- missing O atom with H added, near the boundary of amorphous Al<sub>2</sub>O<sub>3</sub> on amorphous SiO<sub>2</sub>, 2.6 Å into the amorphous Al2O3 from interface 1: HISS (remark: one site in one model; includes a wider rearrangement of the stack; an unsure charge correction; not checked against measurements) binding energy (positive if bound) relative to a free H atom (charge -1 before and after) 3.84 eV, binding energy (positive if bound) relative to a free H atom (Fermi level at the CBM of amorphous Al2O3) 2.71 eV
- Si vacancy with added H near the interface of nitrided SiO2 on 4H-SiC(11-20), 2.2 Å into the 4H-SiC from interface 1: HISS (remark: one site in one model; the defect moves or rebonds away from this site; the passivant doesn't stay bonded at the defect; its rebonding leaves an atom further out short of a bond; its depth differs with its charge; not checked against measurements) binding energy (positive if bound) relative to a free H atom (Fermi level at the VBM of 4H-SiC) 3.42 eV
- Mg_Ga-H complex near the a-SiO<sub>2</sub>/a-InGaZnO<sub>4</sub> interface, 2.7 Å into the amorphous InGaZnO4 from interface 1: r2SCAN (remark: one site in one model; not checked against measurements) binding energy (positive if bound) relative to a free H atom (charge +1 before and after) 4.27 eV, binding energy (positive if bound) relative to a free H atom (charge 0 before and after) 4.87 eV, binding energy (positive if bound) relative to a free H atom (Fermi level at the VBM of amorphous InGaZnO4) 4.54 eV, binding energy (positive if bound) relative to a free H atom (Fermi level at mid-gap of amorphous InGaZnO4) 4.38 eV, binding energy (positive if bound) relative to a free H atom (Fermi level at the CBM of amorphous InGaZnO4) 3.62 eV
- dangling bond on a Ga atom bonded to three N, with H added, near the interface of SiO<sub>2</sub> on the polar orientations of GaN, 0.6 Å into the GaN from interface 1, the Ga face, (0001), of GaN against SiO2: r2SCAN (remark: one site in one model; a lower structure may be missing; a form with H as a separate proton is probably lower; not checked against measurements) binding energy (positive if bound) relative to a free H atom (charge 0 before and after) 3.34 eV, binding energy (positive if bound) relative to a free H atom (Fermi level at the VBM of GaN) 1.10 eV
- C on Ga's site with added H near the interface of Al2O3 on GaN(0001), 5.9 Å into the GaN from interface 1, the Ga face, (0001), of GaN against Al2O3: HISS (remark: one site in one model; the passivant doesn't stay bonded at the defect; not checked against measurements) binding energy (positive if bound) relative to a free H atom (charge +2 before and after) 4.50 eV, binding energy (positive if bound) relative to a free H atom (charge +1 before and after) 2.66 eV, binding energy (positive if bound) relative to a free H atom (Fermi level at the VBM of GaN) 4.50 eV, binding energy (positive if bound) relative to a free H atom (Fermi level at mid-gap of GaN) 3.23 eV
- an N dangling bond (backed by two Si and one Ga) with added H near the interface of Si3N4 on the polar faces of Al0.25Ga0.75N, 1.4 Å into the amorphous Si3N4 from interface 1, the metal face, (0001), of Al0.25Ga0.75N against Si3N4: HISS (remark: one site in one model; the carrier is trapped on other atoms nearby; a lower structure may be missing; not checked against measurements) binding energy (positive if bound) relative to a free H atom (charge 0 before and after) 4.22 eV
- C on O's site with added H near the interface of amorphous Al2O3 on amorphous InGa3Zn2O8, 1.0 Å into the amorphous InGa3Zn2O8 from interface 1: HSE06 (remark: one site in one model; a nearby site is lower; a lower state of another sort isn't counted; includes a wider rearrangement of the stack; an unsure charge correction; the passivant doesn't stay bonded at the defect; not checked against measurements) binding energy (positive if bound) relative to a free H atom (charge +4 before and after) 2.59 eV
- P_Si + H near the SiO<sub>2</sub>/Si(001) interface (model 3), 7.7 Å into the Si from interface 1: HSE06 (remark: one site in one model; not checked against measurements) binding energy (positive if bound) relative to a free H atom (charge +1 before and after) 0.67 eV
- O vacancy–H complex near the amorphous Al<sub>2</sub>O<sub>3</sub>/bixbyite In<sub>2</sub>O<sub>3</sub>(001) interface, 0.0 Å into the amorphous Al2O3 from interface 2: HISS (remark: one site in one model; includes a wider rearrangement of the stack; a lower structure may be missing; the passivant doesn't stay bonded at the defect; not checked against measurements) binding energy (positive if bound) relative to a free H atom (Fermi level at the VBM of bixbyite In2O3) 5.94 eV, binding energy (positive if bound) relative to a free H atom (Fermi level at mid-gap of bixbyite In2O3) 4.17 eV
- C on O's site with added H near the interface of amorphous HfO2 on amorphous InGaZn4O7, 3.7 Å into the amorphous InGaZn4O7 from interface 1: HSE06 (remark: one site in one model; includes a wider rearrangement of the stack; an unsure charge correction; the passivant doesn't stay bonded at the defect; not checked against measurements) binding energy (positive if bound) relative to a free H atom (Fermi level at mid-gap of amorphous InGaZn4O7) 4.63 eV, binding energy (positive if bound) relative to a free H atom (Fermi level at the CBM of amorphous InGaZn4O7) 3.40 eV
- near-interface B–H complex (B on the Si site) in HfO<sub>2</sub>/Si(001), 0.0 Å into the amorphous HfO2 from interface 1, the upper (001) face of Si against HfO2: r2SCAN (remark: one site in one model; the passivant doesn't stay bonded at the defect; not checked against measurements) binding energy (positive if bound) relative to a free H atom (charge 0 before and after) 3.09 eV, binding energy (positive if bound) relative to a free H atom (charge -1 before and after) 1.52 eV, binding energy (positive if bound) relative to a free H atom (Fermi level at mid-gap of Si) 2.94 eV, binding energy (positive if bound) relative to a free H atom (Fermi level at the CBM of Si) 2.56 eV
- Zn_In-H complex near the a-HfO<sub>2</sub>/a-In<sub>2</sub>O<sub>3</sub> interface, 3.1 Å into the amorphous In2O3 from interface 1: r2SCAN (remark: one site in one model; its depth differs with its charge; not checked against measurements) binding energy (positive if bound) relative to a free H atom (Fermi level at the CBM of amorphous In2O3) 4.59 eV